Computed values

crystal; symmetry; functional; remark; ΔE relative to P4/nmm [meV per atom]
iron selenide FeSe; F-43m; rev-vdW-DF2; "not the ground state; doubtful"; 319.2
lanthanum telluride LaTe2; P6_3/mmc; LDA; doubtful: it includes the strain energy of another functional's geometry; 382.9
L10 FeNi; -; EAM (force field); -; -77.10